Simulation summary

BaAgO2Br (space group Cmcm, orthorhombic) by r2SCANh → computed band-gap energy 2.32 eV
Zr2Br5Cl (space group Amm2, orthorhombic) by r2SCAN+rVV10 → computed band-gap energy 0.31 eV
FePS (space group P21/c, monoclinic) by r2SCAN meta-GGA → computed band-gap energy 1.06 eV [observed: band gap = 0.25 eV (arsenopyrite type, ceramic, thermal gap, from data above 500 K, resistivity versus temperature)]
Mn4FeCo2 (space group R-3m, rhombohedral) by r2SCAN meta-GGA → computed band-gap energy 0.00 eV
Cs2LaBiSe4 (space group R-3m, rhombohedral) by HSE06+D3 → computed band-gap energy 1.69 eV
MnW2I8 (space group C2/m, monoclinic) by r2SCAN+U+rVV10 → computed band-gap energy 2.24 eV
BaAgAs (space group P63/mmc, hexagonal) by r2SCAN meta-GGA → computed band-gap energy 0.34 eV
Lu2Pd2Sn (space group P4/mbm, tetragonal) by r2SCAN meta-GGA → computed band-gap energy 0.00 eV